Computed values

Bi2Ta3NbGe4Sb2 (space group I4mm) / r2SCAN (remark: doubtful: it includes the strain energy of another functional's geometry) / enthalpy of mixing ΔH_mix from the P4mm end members BiNb2Ge2Sb and BiTa2Ge2Sb -2.936 meV atom⁻¹